| Crystal | Symmetry | Theory | Position of the reflectivity dip [nm] | Reflectance at the dip [%] |
|---|---|---|---|---|
| Ba-Pd-Sn-Bi compound Ba2Pd3Sn4Bi | P-4m2 | r2SCAN | 460 | 45 |
| strontium magnesium aluminum germanide Sr2MgAl3Ge4 | P-4m2 | r2SCAN | 650 | 43 |
| Co-Au-Al compound CoAuAl2 | P4/mmm | r2SCAN | 520 | 50 |
| cobalt gold antimonide CoAuSb2 | P-3m1 | r2SCAN | 480 | 49 |
| Y-Zn-Al compound YZn17Al | R3m | r2SCAN | 690 | 70 |
| Sc-Zn-Ga compound ScZnGa4 | Immm | r2SCAN | 600 | 67 |
| yttrium silver silicide Y2Ag2Si3 | Cmcm | r2SCAN | 400 | 46 |
| IrZn8Ga2 | C2/m | r2SCAN | 670 | 59 |
| rock-salt europium(II) selenide | Fm-3m | r2SCAN+rVV10 | 630 | 15 |
| scandium ruthenium indium carbide Sc2RuInC | P4/mmm | r2SCAN | 520 | 43 |
| Sc2Rh5SiB2 | P4/mbm | r2SCAN | 420 | 41 |
| Ag5PSe6 | C2/m | r2SCAN | 570 | 27 |